Formula  Symmetry  System  Theory  Remark  Result
hydroxylated (-111) face of monoclinic-phase HfO<sub>2</sub> bearing 2.3 terminal and 2.3 bridging OH groups per square nanometer  -  C atom (bonded to 3 H and N; one of 6 alike) of intact adsorbed ZrCp(NMe2)3, θ = 0.76 nm⁻²  PBEsol ΔSCF on r²SCAN+rVV10 geometries  its lab check passed, but had no case like this  E<sub>B</sub>(C 1s) (adsorbate-free surface E<sub>vac</sub> = 0, calibrated to one experimental line) 290.82 eV
gas-phase reaction MoCl5 + SiH3OSiOSiH3 → Mo(SiCl(OSiH3)2)Cl4  -  second reactant: a molecular model of a twofold Si, which is a silylene; surface modeled: silica  collision theory for hard spheres 5 Å across  not checked against measurements; no saddle was found, and the real rate may be far lower  upper bound on log10 k<sub>HPL</sub> at 100 °C (k in cm³/molecule/s) -9.6; upper bound on log10 k<sub>HPL</sub> at 200 °C (k in cm³/molecule/s) -9.6; upper bound on log10 k<sub>HPL</sub> at 300 °C (k in cm³/molecule/s) -9.5; upper bound on log10 k<sub>HPL</sub> at 400 °C (k in cm³/molecule/s) -9.5
an isolated pair of neutral Cr atoms  -  lowest electronic state found, relative to the separate atoms  scalar-relativistic Hartree-Fock  not checked against measurements  interaction energy ΔE<sub>int</sub> at 1.8 Å 3.536 eV
clean germanium (100) surface with p(2×2) ordering of buckled dimers  -  PCl3 adsorbed, lateral cell area: 1.28 nm²  optB88-vdW//r²SCAN+rVV10  not checked against measurements  energy change on adsorption of the intact molecule (negative if bound) -0.78 eV
InMe3 adsorbed on a free monolayer of MoS2, with one top S in 16 missing  -  coverage 0.72 per nm², intact  rev-vdW-DF2//r²SCAN+rVV10  not checked against measurements  E<sub>ads</sub> (negative for stable adsorption) -0.59 eV
reaction Ru(C6H6)(chd)* → Ru(cyclo[CH2CHCHCHCHCH])(C6H6)* + H* on Ru(0001) precovered with 10.1 H per nm²  -  1.59 nm² cell, chd: 1,3-cyclohexadiene  RPBE//rev-vdW-DF2  the search may have missed a lower arrangement of the layer  transition-state destabilisation relative to the clean surface, both energies referenced to the gas (positive = less stable) 0.21 eV
SiH<sub>2</sub>Br<sub>2</sub> adsorbate on the (101) surface of α-cristobalite SiO<sub>2</sub> with a single silanol coverage of 4.9 per nm²  -  molecularly adsorbed at 0.61 per nm²  rev-vdW-DF2//r²SCAN+rVV10  the same calculation in r2SCAN+rVV10 missed its lab check  E<sub>ads</sub> (negative for stable adsorption) -0.40 eV
hydrogenated amorphous silicon carbonitride (SiCN:H) with 21% H (modelled as Si46N32C26H28)  -  reaction Si-C + H2O → Si-OH + H-C of one molecule with one Si-C bond, at one 2.08 Å bond picked as typical, with the attacked Si bonded to 1 H, 1 N and 2 C, and the leaving C to 1 H and 3 Si at angles of 93°, 120° and 138° to the bond  r²SCAN+rVV10  the glass is a bond-switching model; this glass's gap and easiest reactions may be those of defects  zero-point vibrational energy correction for the pre-reactive complex with respect to the separated molecule and glass 0.13 eV; ZPE correction to the TS energy (relative to the gas-phase molecule and the empty glass) 0.09 eV
regular O site near the interface between amorphous InGa<sub>3</sub>Zn<sub>2</sub>O<sub>8</sub> and amorphous Al<sub>2</sub>O<sub>3</sub> on top of it  -  0.4 Å into the amorphous Al2O3 from interface 2, total charge +1, reaction: O-H → H on another O, sought towards the channel's middle  HISS  one path at one site in one model; not checked against measurements  back-reaction barrier, E<sub>b</sub>,rev 0.96 eV
the reaction CHCH(C)O* → CHCHO* + C* on Ir(211)  -  -  harmonic transition-state theory on optB88-vdW//rev-vdW-DF2  the same calculation in rev-vdW-DF2 missed its lab check on barriers  log10 of the rate constant of the forward reaction in s⁻¹ at 200 °C 8.0; log10 of the rate constant of the forward reaction in s⁻¹ at 300 °C 9.0; log10 of the rate constant of the forward reaction in s⁻¹ at 400 °C 9.6; lg(k<sub>rev</sub>/s⁻¹) at 300 °C, site-normalised, unit coverages 1.1
aqueous species TiO(H<sub>2</sub>PO<sub>4</sub>)(H<sub>2</sub>O)<sub>4</sub>⁺  -  distorted octahedral, singlet, ligand bound by 1 phosphoryl O, protonated at phosphoryl O ×2; ligand, in any protonation state: phosphate  B3LYP-D4/C-PCM with no outer waters  -  bond length from Ti to the ligand's phosphoryl O 1.949 Å; Ti–oxo bond length 1.619 Å; shortest titanium–water bond length 2.075 Å; d<sub>max</sub>(Ti–OH2) 2.630 Å
gas-phase dissociative ionization e⁻ + HfCp(OH)3 → Hf(OH)3⁺ + Cp + 2 e⁻  -  -  PBE0-D3(BJ)//ωB97X-D3(BJ)  not checked against measurements  0 K thermochemical threshold energy 10.44 eV
cubic W (wolfram)  Im-3m  substitutional Os solute on the W site at a coherent (112) twin boundary  DFT (r2SCAN)  -  net atomic charge of Os from Bader analysis, site nearest the fault plane -1.10 e; shortest interatomic distance from Os at the site adjacent to the fault plane (closest site) 2.734 Å; net atomic charge of Os from Bader analysis, far from the fault -1.15 e; shortest interatomic distance to Os at a site far from the fault 2.751 Å; ΔV<sub>rel</sub> at a site remote from the fault plane -1.7 Å^3
formation of [Co(C<sub>2</sub>H<sub>3</sub>O<sub>2</sub>)<sub>2</sub>(H<sub>2</sub>O)<sub>4</sub>] from [Co(C<sub>2</sub>H<sub>3</sub>O<sub>2</sub>)(H<sub>2</sub>O)<sub>5</sub>]⁺ and C<sub>2</sub>H<sub>3</sub>O<sub>2</sub>⁻ in aqueous solution with loss of H<sub>2</sub>O  -  ligand, in any protonation state: acetate  r²SCAN-D4/SMD//B3LYP-D4 with no outer waters  the same calculation in ωB97M-V/SMD missed its lab check; the method's mean absolute error on like measurements is 8.8 log units  log10 of the complex formation constant at 25 °C 5.9
a regular Si-O bond near the interface of HfO2/SiO2 on Si0.75Ge0.25(001) strained to Si  -  0.5 Å into the amorphous SiO2 from interface 1, the upper (001) face of Si0.75Ge0.25 against SiO2, total charge 0, reaction: Si-O + H2O → Si-OH + H-O  r²SCAN + harmonic transition-state theory  one path at one site in one model; only H's modes are counted; no tunnelling; not checked against measurements  k<sub>H</sub>/k<sub>D</sub> for the forward reaction at 125 °C 3.3; k<sub>H</sub>/k<sub>D</sub> for the forward reaction at 400 °C 2.1
amorphous Si3N4 with 4.3 NH2 and 4.3 NH per nm²  -  reaction N-H* + Ru(tmm)(CO)3 → N-Ru(CO)3(tmm·H)* (Ru(tmm)(CO)3 = tricarbonyl(trimethylenemethane)ruthenium) at a full inhibitor layer of 2,2,6,6-tetramethyl-3,5-heptanedione (enol) (bound by Hthd + NH2* → C11H19O2* + NH3; 1.7 per nm²), 1.16 nm² cell, gas at 10 Pa  transition-state theory on optB88-vdW//r²SCAN+rVV10  not checked against measurements; from a constrained structure, not a true saddle; its edge-sharing tetrahedra may be unusually reactive; one patch of a glass that a learned potential made; the slab has a lower form; with estimated vibrations  decadic logarithm of the rate coefficient in s⁻¹ for reaction out of the adsorbed state at 250 °C -28.8